Formula  System  Theory  Remark  Formation energy E_f with respect to gaseous CH4, H2O and H2 [eV]
CH2CH2OH adsorbed on Ru(0001) precovered with 1.3 cod per nm²  1.59 nm² cell, cod: 1,5-cyclooctadiene  r2SCAN+rVV10//rev-vdW-DF2  the same calculation in rev-vdW-DF2 missed its lab check on clean surfaces  1.45